First-principles data

Compound	Symmetry	System	experiment	Functional	Remark	Result
CdPd2V	P4/mmm	-	-	optB86b-vdW	-	density of states within about 0.2 eV of the Fermi level 0.754 states/eV per atom; mean Fermi velocity 3.897 10⁵ m/s
L12 Fe3Ga	-	[001]–[110] shear strain: +1.5%	unstrained Fe3Ga (Fm-3m): ordered moment = 2.18 μB (for Fe, 298 K, site D)	r2SCAN	-	density of states within about 0.2 eV of the Fermi level 0.392 states/eV per atom; mean Fermi velocity 3.581 10⁵ m/s; spin polarisation near the Fermi level -42.75 %; largest spin moment on one atom 2.589 μB; energy relative to the unstrained cell 1.112 meV/atom; shear stress 1.965 GPa
Co4GdMn	F-43m	-	-	HSE06	not the ground state	density of states within about 0.2 eV of the Fermi level 0.382 states/eV per atom; spin polarisation near the Fermi level 14.97 %; largest spin moment on one atom 6.732 μB
AlIrNb6	Pm-3	constrained to the W6IrAl lattice	-	PBEsol	-	density of states within about 0.2 eV of the Fermi level 0.874 states/eV per atom
Hf2LiNZr	P4/mmm	-	-	PBEsol	-	density of states within about 0.2 eV of the Fermi level 0.552 states/eV per atom; shear modulus (Hill average) 76.98 GPa; Young's modulus (Hill average) 194.0 GPa; elastic constant C11 273.5 GPa; elastic constant C12 72.54 GPa; elastic constant C13 64.31 GPa
NbS2Te2W	P-6m2	-	-	PBEsol	-	density of states within about 0.2 eV of the Fermi level 0.809 states/eV per atom
Ag3Pt	Pm-3m	-	-	LDA	-	density of states within about 0.2 eV of the Fermi level 0.343 states/eV per atom; mean Fermi velocity 8.426 10⁵ m/s
ZnMg3	P-6m2	-	-	HSE06	-	density of states within about 0.2 eV of the Fermi level 0.321 states/eV per atom; mean Fermi velocity 9.564 10⁵ m/s